Simulation summary

| Compound | System | Method | Result |
|---|---|---|---|
| gaseous MgCl(NEt2) | - | PBE0-D3(BJ) | distance from the central Mg to the ligand Cl atom 2.187 Å; distance from the central Mg to the ligand N atom 1.894 Å; IAO atomic charge at the Mg centre 1.59 e; q(Mg) of the central atom from Bader analysis 1.68 e |
| gaseous MgCl(OEt)⁺ | doublet, cation of: chloro(ethoxo)magnesium | ωB97X-D3(BJ) | distance between the magnesium and chlorine atoms 2.124 Å; distance between the magnesium and oxygen atoms 1.943 Å; angle subtended at Mg by Cl and O 175 deg |
| gaseous MgCl(OEt)⁻ | doublet, anion of: chloro(ethoxo)magnesium | ωB97X-D3(BJ) | distance between the magnesium and chlorine atoms 2.318 Å; distance between the magnesium and oxygen atoms 1.871 Å; angle subtended at Mg by Cl and O 115 deg |
| gaseous MgCl(OSiMe3)⁻ | doublet, anion of: chloro(trimethylsiloxo)magnesium | ωB97X-D3(BJ) | distance between the magnesium and chlorine atoms 2.315 Å; distance between the magnesium and oxygen atoms 1.873 Å; angle subtended at Mg by Cl and O 113 deg |